First-principles data

compound, symmetry, system, theory, remark, result
orthorhombic Ni4B3, -, -3% (001) biaxial strain, r2SCAN meta-GGA, -, longest Ni–X distance (X = first-shell neighbor) 2.653 Å; out-of-plane strain ε_⊥ for the (001) orientation 3.164 %
Ni3PdSiGe3, Pm, +2.4% [100] uniaxial strain, DFT-LDA, -, longest Ni–X distance (X = first-shell neighbor) 2.872 Å; average transverse strain -0.895 %
AlCu2Ni, P2/m, -0.5% (001) biaxial strain, DFT (PBE), -, longest Ni–X distance (X = first-shell neighbor) 2.716 Å
NiFe2Mn, C2/m, +2% (001) biaxial strain, DFT (PBEsol), doubtful, longest Ni–X distance (X = first-shell neighbor) 2.502 Å; out-of-plane strain ε_⊥ for the (001) orientation -1.474 %
CoNi7Al8, Pmmm, -0.5% biaxial strain in the (001) plane, DFT (PBE), -, longest Ni–X distance (X = first-shell neighbor) 2.507 Å; out-of-plane strain ε_⊥ for the (001) orientation 0.694 %
NiFe5, Cmmm, -1% [100] uniaxial strain, DFT (PBEsol), -, longest Ni–X distance (X = first-shell neighbor) 2.411 Å; average transverse strain 0.420 %
CoNi3Si8, Cmmm, -0.5% biaxial strain in the (001) plane, DFT (PBEsol), -, longest Ni–X distance (X = first-shell neighbor) 2.329 Å; out-of-plane strain ε_⊥ for the (001) orientation 0.393 %
orthorhombic NiGe, Pnma, +1% biaxial strain in the (010) plane, DFT (PBE), -, longest Ni–X distance (X = first-shell neighbor) 2.833 Å; out-of-plane strain ε_⊥ for the (010) orientation -1.177 %